DFT results

crystal & symmetry & system & method & remark & result \\
\hline
MgSnGe2O6 & R3 & - & r2SCAN+rVV10 & - & lattice constant a 5.019 Å; lattice constant c 18.66 Å; density 4.703 g/cm³; mean distance to the nearest neighbour 1.930 Å; mean spacing of the layers 6.219 Å \\
monoclinic Cs2PdBi2 & No. 15 & Ba_Cs center (18-fold site), 1 in every 12 substituted & r2SCAN & - & lattice constant a 7.573 Å; lattice constant b 15.76 Å; lattice constant c 6.851 Å; mean distance from the doped site to its 18 nearest neighbours 4.370 Å; change in volume per atom -2.142 % \\
hexagonal FeCo6P4 & No. 187 & Pt_Co center (4-fold site), 1 in every 18 substituted & r2SCAN & not the ground state & lattice constant a 6.559 Å; lattice constant c 3.285 Å; mean distance from the doped site to its 4 nearest neighbours 2.367 Å; change in volume per atom 1.987 % \\
triclinic Sb2CrS6 & No. 2 & - & rVV10 & - & lattice constant a 3.668 Å; lattice constant b 7.224 Å; lattice constant c 7.999 Å \\
zinc-blende InN & - & Ni_In center, doped with 3.7% nickel & r2SCAN & - & lattice constant a 4.979 Å; mean distance from the doped site to its 4 nearest neighbours 1.982 Å; change in volume per atom -1.176 % \\
triclinic Cu4NiSi2S7 & No. 1 & Ga_Si center, 1 in every 4 substituted & PBEsol & - & lattice constant a 5.201 Å; lattice constant b 6.288 Å; lattice constant c 8.073 Å; mean distance from the doped site to its 4 nearest neighbours 2.287 Å; change in volume per atom 0.900 % \\
Ca4AuAg2 & R-3m & - & r2SCAN & - & lattice constant a 5.166 Å; lattice constant c 25.29 Å \\
monoclinic Nb2PtSi2 & No. 12 & - & r2SCAN & - & lattice constant a 10.16 Å; lattice constant b 3.748 Å; lattice constant c 9.325 Å \\